Calculations on IrCo8 (I4/mmm) with DFT-PBEsol yield a total magnetic moment per atom of 1.44 μB per atom.
Calculations on WIrCu (I4mm) with DFT-r2SCAN yield a mean atomic volume of 14.1 A^3/atom.
Calculations on PbHgTe2 (P4/mmm) with BEEF-vdW yield a DOS within ~0.2 eV of E_F of 0.562 states/eV per atom.
Calculations on OsIn3 (P42/mnm) with DFT-HSE06 yield a computed lowest direct band-gap energy E_dir of 1.267 eV and a m_h* (harmonic average over directions) of 0.462 mₑ.
Calculations on AlMo8 (I4/mmm) with DFT (LDA) yield a computed bandgap of 0.00 eV.
Calculations on Ta2W3TiC6 (P4mm) with PET-OMat-S (machine-learned potential) yield a B_0 of 322 GPa.
With DFT-r2SCAN, we obtain for Al2Ga2N3As (P3m1) (-2.4% axial strain in the [0001] direction) a DOS within ~0.2 eV of E_F of 0.077 states/eV per atom, a strain energy of 5.821 meV atom⁻¹ and a longitudinal stress in uniaxial tension (+) or compression (−) of -5.644 GPa.
Calculations on Sn2Hg2S3Te (R3m) with DFT-r2SCAN yield an E_f of -0.15 eV atom⁻¹.
Calculations on BaMgAg2As2O8 (P-3) with DFT-PBEsol yield a B_0 of 88 GPa.
Calculations on Ba2LaRhO6 (C2/m) with vdW-DF-cx (remark: doubtful: it includes the strain energy of another functional's geometry) yield an E_f of -2.51 eV atom⁻¹.
Calculations on Co7Al (Fm-3m) (+0.8% biaxial strain parallel to (001)) with DFT-PBEsol yield a mean atomic volume of 10.8 A^3/atom.
With BLYP, we obtain for NbCu2 (P6/mmm) an elastic-constant Debye temperature T_D of 395.9 K.